Task: estimate the r²SCAN result for Ba3MoO6 (space group C2/m) (+0.75% biaxial strain in the (001) plane).
Answer: static dielectric constant 40.2

Task: estimate the r²SCAN result for MgIn2SiN4 (space group I-42m).
Answer: static dielectric constant 10.2

Task: estimate the PBEsol result for CsHO (space group Cmc21, #36).
Answer: static dielectric constant 12.7

Task: estimate the r²SCAN result for Na2KPO3S (space group Cm, #8) (-1.5% biaxial strain in the (001) plane, other dimensions held).
Answer: static dielectric constant 6.0

Q: What does r2SCAN+D3(BJ) give for LiNaKCsTe2 (space group Pmm2, #25)?
A: The static dielectric constant is 9.2.

Q: What does PBEsol give for LaRa2SbO6 (space group R-3, #148) (+0.75% uniaxial strain along [11-20])?
A: The static dielectric constant is 26.0.

Q: What does PBEsol give for SnCuY3S7 (space group P63, #173) (+2% biaxial strain in the (0001) plane)?
A: The static dielectric constant is 17.9.

Q: What does PBEsol give for ordered Cd0.5Zn0.5S (space group R3m, #160) (remark: doubtful)?
A: The static dielectric constant is 9.7.